{"formula": "brookite TiO2(210) (Pbca, free-standing slab, 5 cation layers)", "case": "Miller indices referred to a 9.2 × 5.4 × 5.1 Å cell, clean surface", "xc": "r2SCAN+rVV10", "remark": "not checked against measurements; the k-mesh can miss a band edge", "mean ionization potential (IP) of the top and bottom surfaces [eV]": 7.53, "EA (average of both surfaces) [eV]": 4.88, "calculated band-gap energy (counting any surface states) [eV]": 2.65}
{"formula": "the aqueous cleavage of the Si-Ge bond of SiHF2-GeH3 (a cluster model of SiGe) by F⁻", "case": "3 further explicit waters, etchant at 1 mol/L, associative path", "xc": "ωB97M-V/SMD//B3LYP-D4", "remark": "this method missed its lab check", "complexation free energy at 25 °C (reactant complex minus separated reactants) [kJ mol⁻¹]": 40.2, "ΔG for forming the first intermediate, an adduct, from the separate reactants at 25 °C [kJ mol⁻¹]": -14.3, "free energy of intermediate 2 (an adduct) with respect to the isolated reactants at 25 °C [kJ mol⁻¹]": 17.4, "Gibbs energy ΔG of the Si–Ge bond-breaking transition state TS3 at 25 °C referenced to infinitely separated reactants [kJ mol⁻¹]": 29.0, "G_rel of intermediate 3 (bond cleaved, new substituent on the central atom, 25 °C, zero at isolated reactants) [kJ mol⁻¹]": 10.0, "relative free energy of the product complex (PC) at 25 °C, with the sum of the isolated reactants set to zero [kJ mol⁻¹]": -117.5}